First-principles data

Formula	Symmetry	Functional	Unscreened plasma energy of the conduction electrons [eV]	Minimum unscreened plasma energy over polarizations [eV]	Lowest bulk plasmon energy [eV]	Plasmonic quality factor −ε_1/ε_2 at 633 nm	Solar absorptance at zero transmittance [%]	T_vis of a 10 nm film [%]
SrPdPt₂Ga₂	No. 164	r²SCAN	5.82	4.03	12.00	0.21	35	36